compound, symmetry, system, method, remark, surface energy [J/m2], experimental value
MoGe, P6/mmm, "(10-10) surface, 15.6 Å film", revPBE, doubtful: it includes the strain energy of another functional's geometry, 1.56, -
rutile vanadium(IV) oxide(001) surface, P4₂/mnm, 4.2-Å-thick slab, SevenNet-l3i5 (machine-learned potential), -, 1.49, -
lithium iodide(101̄0) surface, P6₃mc, 15.8-Å-thick slab, TPSS, doubtful: it includes the strain energy of another functional's geometry, 0.11, -
stishovite (SiO2), P42/mnm, "(100) surface, 10.6 Å film", SevenNet-l3i5 (machine-learned potential), -, 1.03, SiO2 (amorphous): mean surface energy = 0.27 J/m² (surface enthalpy)
HfN₃Zr₂(001) surface, I4/mmm, 20.6-Å-thick slab, PBEsol, doubtful: it includes the strain energy of another functional's geometry, 1.70, -
hexagonal zinc(II) sulfide(101̄0) surface, -, 6.7-Å-thick slab, PBE, -, 0.37, -
Ni2GeSi, P21/m, "(010) surface, 5.1 Å film", PET-OMat-S (machine-learned potential), -, 1.47, -
ordered K₀.₄Na₀.₆Cl(100) surface, I4/mmm, 6.3-Å-thick slab, PBE+D3, doubtful: it includes the strain energy of another functional's geometry, 0.39, -
CoNi₄Si₁₀(001) surface, C2/m, 8.1-Å-thick slab, MACE-MPA-0 (machine-learned potential), -, 1.42, -
Ca2N, R-3m, "(10-11) surface, 9.1 Å film", WC, doubtful: it includes the strain energy of another functional's geometry, 0.69, -
rocksalt hafnium(III) nitride(001) surface, -, 9.0-Å-thick slab, PET-MAD-S 1.6 (machine-learned potential), -, 1.42, -
CoHfNiSi₂(100) surface, P4/nmm, 7.4-Å-thick slab, r2SCAN+rVV10, doubtful: it includes the strain energy of another functional's geometry, 2.88, -